Computed values

| formula | space group | system | theory | azimuthally averaged tensile surface stress [N/m] |
|---|---|---|---|---|
| Bi₂(SO₄)₃ (0001) surface | R3̄, no. 148 | Bi termination above 3 O | DFT-r2SCAN | 0.3 |